Simulation summary

## amorphous In-Ga-Zn oxide (In:Ga:Zn = 5:1:6), O atom (bonded to 2 In and 1 Zn; 2.91 Å from the defect) at an O vacancy (charge 0; the missing O was bonded to 2 In and 2 Zn; nearest metals Zn at 2.1 Å, In at 2.3 Å, Zn at 2.3 Å, In at 2.5 Å and Zn at 2.9 Å)
LAK on r2SCAN geometries results
remark: such values missed their lab check; a learned potential made the glass; it may ionize in a larger cell
¹⁷O quadrupolar coupling constant C_Q: 3.30 MHz

## amorphous phase of In-Ga-Zn-O with 1:3:2 cation stoichiometry, O atom (bonded to 1 Ga and 2 Zn at 1.83 to 1.95 Å), melt-quench model no. 5, without defects
HSE06 on r2SCAN geometries results
remark: such values missed their lab check; a learned potential made the glass
¹⁷O quadrupolar coupling constant C_Q: 5.38 MHz

## melt-quenched amorphous InGaZnO4 (quench rate 270 K/ps), O atom (bonded to 2 In and 1 Zn; 3.49 Å from the defect) at interstitial H (charge -1; as a hydroxyl; nearest metals In at 2.7 Å, In at 2.8 Å, Ga at 3.2 Å, In at 3.5 Å and Zn at 3.5 Å)
r2SCAN results
remark: such values missed their lab check; a learned potential made the glass; it may ionize in a larger cell; metals trap two of the electrons, and in HSE06 such forms are almost never as stable as charge +1
¹⁷O quadrupolar coupling constant C_Q: -5.20 MHz
quadrupole asymmetry parameter η: 0.65

## amorphous In-Ga-Zn oxide (In:Ga:Zn = 2:1:2), O atom (bonded to 2 In and 1 Ga at 1.79 to 2.24 Å), defect-free, quenched sample 3
r2SCAN with semicore states results
remark: such values missed their lab check; a learned potential made the glass
¹⁷O quadrupolar coupling constant C_Q: 4.35 MHz

## amorphous In-Ga-Zn oxide (In:Ga:Zn = 2:2:1), O atom (bonded to 2 Ga and 2 Zn; 2.52 Å from the defect) at interstitial H (charge -1; as H on metal; nearest metals Ga at 1.7 Å, Zn at 1.8 Å, Zn at 2.7 Å, Ga at 3.0 Å and Ga at 3.1 Å)
LAK on r2SCAN geometries results
remark: such values missed their lab check; a learned potential made the glass; usually not the lowest form at this charge
¹⁷O quadrupolar coupling constant C_Q: -2.83 MHz

## amorphous In-Ga-Zn oxide (In:Ga:Zn = 1:1:2), O atom (bonded to 1 In and 2 Zn at 1.92 to 2.02 Å), defect-free, quenched sample 5
r2SCAN with semicore states results
remark: such values missed their lab check; a learned potential made the glass
¹⁷O quadrupolar coupling constant C_Q: 4.00 MHz

## amorphous phase of In-Ga-Zn-O with 4:1:1 cation stoichiometry, O atom (bonded to 3 In and 1 Zn; 2.68 Å from the defect) at interstitial H (charge -1; as H on metal; nearest metals In at 1.9 Å, Zn at 2.0 Å, In at 2.0 Å, Ga at 3.2 Å and In at 3.5 Å)
r2SCAN results
remark: such values missed their lab check; a learned potential made the glass; usually not the lowest form at this charge
¹⁷O quadrupolar coupling constant C_Q: 2.65 MHz
quadrupole asymmetry parameter η: 0.26

## amorphous In-Ga-Zn oxide (In:Ga:Zn = 1:2:1), O atom (bonded to 1 Ga and 2 Zn at 1.83 to 1.98 Å), defect-free, quenched sample 3
r2SCAN with semicore states results
remark: such values missed their lab check; a learned potential made the glass
¹⁷O quadrupolar coupling constant C_Q: -3.13 MHz